{"formula": "Hf5Al2N3", "sg": "R-3m, no. 166", "case": "-1% uniaxial strain parallel to [11-20]", "xc": "PBEsol", "cell volume per atom [Å³ per atom]": 14.5}
{"formula": "In9SnBi2", "sg": "P4/mmm, no. 123", "case": "under biaxial strain of +1% in the (001) plane", "xc": "r2SCAN", "cell volume per atom [Å³ per atom]": 28.1}